Simulation summary

When the gas-phase dissociative electron attachment e⁻ + MoCl5(NHMe) → MoCl4(NHMe) + Cl⁻ is calculated with r2SCAN-D4//ωB97X-D3(BJ) (remark: not checked against measurements), the thermochemical threshold energy at 0 K is -1.94 eV.
When the interstitially H-doped (101) twin boundary in MnP-type NiSi (solute coverage 1.98 atoms/nm²) is calculated with r2SCAN + Landauer transport (remark: this method missed its lab check on pure metals' clean boundaries; a lower structure may exist; may not be converged), the specific resistance added to the clean boundary's is -0.3 fΩ m², the specific resistance is 1.38 fΩ m², the mean electron reflection probability is 46.3 % and the Landauer conductance per area is 0.3356 ×10¹⁵ S/m².